compound	space group	system	method	remark	result
Ba2Pb	Pnma	electrons	HSE06+SOC	-	maximum S²σ/τ at 300 K for abs(S) ≥ 100 μV/K 2.8 ×10¹⁰ W/(m K² s); maximum S²σ/τ at 600 K for abs(S) ≥ 100 μV/K 11 ×10¹⁰ W/(m K² s)
C12H12CdCl2N2O2	P-1, triclinic	electron carriers	HSE06+SOC	-	peak τ-scaled power factor σS²/τ at 300 K 5.4 ×10¹⁰ W/(m K² s); peak τ-scaled power factor σS²/τ at 600 K 8.3 ×10¹⁰ W/(m K² s); peak τ-scaled power factor σS²/τ at 900 K 9.1 ×10¹⁰ W/(m K² s)
ErNiBC	P4/nmm, tetragonal	electron carriers	r2SCAN+SOC	The undoped crystal's own electrons and holes change the coefficient by 10 μV/K or more up to 10²¹ per cm³ at 300 K, up to 10²¹ at 600 K and up to 10²¹ at 900 K, and the second set's often at heavier doping and lower temperature too. Those values, of which some even have their sign reversed, hang on the overlap, and on giving electrons and holes the same relaxation time. r2SCAN can close a real gap	peak τ-scaled power factor σS²/τ at 300 K 0.14 ×10¹⁰ W/(m K² s); peak τ-scaled power factor σS²/τ at 600 K 0.32 ×10¹⁰ W/(m K² s); peak τ-scaled power factor σS²/τ at 900 K 1.1 ×10¹⁰ W/(m K² s)
Ni3Ti-type ZrPt3	-	electron carriers	r2SCAN+SOC	The undoped crystal's own electrons and holes change the coefficient by 10 μV/K or more up to 10²¹ per cm³ at 300 K, up to 10²¹ at 600 K and up to 10²¹ at 900 K, and the second set's often at heavier doping and lower temperature too. Those values, of which some even have their sign reversed, hang on the overlap, and on giving electrons and holes the same relaxation time. HSE06 gives these bands no gap	peak τ-scaled power factor σS²/τ at 300 K 0.14 ×10¹⁰ W/(m K² s); peak τ-scaled power factor σS²/τ at 600 K 0.27 ×10¹⁰ W/(m K² s); peak τ-scaled power factor σS²/τ at 900 K 0.079 ×10¹⁰ W/(m K² s)
CaGa2SnO6	R-3	holes	r2SCAN+SOC	-	peak τ-scaled power factor σS²/τ at 300 K 37 ×10¹⁰ W/(m K² s); peak τ-scaled power factor σS²/τ at 600 K 40 ×10¹⁰ W/(m K² s); peak τ-scaled power factor σS²/τ at 900 K 39 ×10¹⁰ W/(m K² s)
NaBa4Bi3O12 (sodium barium bismuth oxide)	Im-3m, cubic	electron carriers	HSE06+SOC	-	peak τ-scaled power factor σS²/τ at 300 K 2.4 ×10¹⁰ W/(m K² s); peak τ-scaled power factor σS²/τ at 600 K 6.5 ×10¹⁰ W/(m K² s); peak τ-scaled power factor σS²/τ at 900 K 12 ×10¹⁰ W/(m K² s)
KYTe2	R-3m	holes	r2SCAN+SOC	-	peak τ-scaled power factor σS²/τ at 300 K 3.7 ×10¹⁰ W/(m K² s); peak τ-scaled power factor σS²/τ at 600 K 9.7 ×10¹⁰ W/(m K² s); peak τ-scaled power factor σS²/τ at 900 K 17 ×10¹⁰ W/(m K² s)
SrCuTaS4	P21/m	electrons	HSE06+SOC	-	peak τ-scaled power factor σS²/τ at 300 K 14 ×10¹⁰ W/(m K² s); peak τ-scaled power factor σS²/τ at 600 K 21 ×10¹⁰ W/(m K² s); peak τ-scaled power factor σS²/τ at 900 K 22 ×10¹⁰ W/(m K² s)